{"formula": "RuO2", "sg": "P42/mnm, tetragonal", "case": "selenium replacing oxygen, 1/16 substitution", "xc": "DFT (PBEsol)", "electronic density of states near the Fermi level (within about 0.4 eV) [states/eV per atom]": 0.634}
{"formula": "alpha-ThSi2-type LaGe2", "sg": "I41/amd, tetragonal", "case": "arsenic replacing germanium, 1/20 substitution", "xc": "DFT (PBEsol)", "electronic density of states near the Fermi level (within about 0.4 eV) [states/eV per atom]": 0.466}
{"formula": "Mo2Ru2CN", "sg": "Pm", "case": "neutral N-on-Ru antisite (next to 2 C and 1 N), 36-atom cell", "xc": "DFT (r2SCAN)", "electronic density of states near the Fermi level (within about 0.4 eV) [states/eV per atom]": 0.588}
{"formula": "Sc2Ir3Ga", "sg": "P-3m1, trigonal", "xc": "OFR2", "electronic density of states near the Fermi level (within about 0.4 eV) [states/eV per atom]": 0.233}
{"formula": "Sc2CuSi3", "sg": "Fmmm, orthorhombic", "xc": "DFT (r2SCAN)", "electronic density of states near the Fermi level (within about 0.4 eV) [states/eV per atom]": 0.328}
{"formula": "Mg2IrSi2", "sg": "P4/mbm, tetragonal", "case": "neutral silicon self-interstitial, 40-atom host supercell", "xc": "DFT (r2SCAN)", "electronic density of states near the Fermi level (within about 0.4 eV) [states/eV per atom]": 0.168}
{"formula": "Mn8BeSn15", "sg": "Imm2", "xc": "DFT (PBEsol)", "electronic density of states near the Fermi level (within about 0.4 eV) [states/eV per atom]": 0.606, "spin polarization around the Fermi energy [%]": -25.56, "max. atomic spin moment m_s [Bohr magnetons]": 2.247}
{"formula": "TiZn2Al5", "sg": "P-1, triclinic", "xc": "DFT (PBEsol)", "electronic density of states near the Fermi level (within about 0.4 eV) [states/eV per atom]": 0.361}